According to DFT-r2SCAN, InGa4Al3Sb8 (R3m) has a lattice parameter a of 4.387 angstrom and a unit-cell edge length c of 85.94 angstrom.